Within MACE-MPA-0 (machine-learned potential), cadmium gallate in I-4 is found to have a bulk modulus B0 of 71 GPa.

ordered KTa0.5Nb0.5O3 in R3m (under biaxial strain of -4.5% in the (11-20) plane, other dimensions fixed) was studied in PBE0@PBE, where its theoretical direct gap Eg,dir equals 4.506 eV.

Zn3Ba2As2O2 in I4/mmm (-3% equibiaxial strain in (100)) was studied in PBEsol+D3, where its average volume per atom equals 17.5 Å3/atom.

Within PBE, In3AlP2Sb2 in R3m (-1% uniaxial strain along [11-20]) is found to have an energy relative to the unstrained structure of 0.439 meV per atom and a longitudinal stress in uniaxial tension (+) or compression (−) of -0.561 GPa.